Simulation summary

With rev-vdW-DF2, we obtain for the surface reaction cyclo[C(CH2CH3)CH2CH2CH2CH2](ads) → cyclo[C(CH2CH3)CH2CH2CH2CH](ads) + H(ads) on Ru(0001) (remark: not checked against measurements) a reaction energy E_rxn, non-interacting separate adsorbates of -0.80 eV.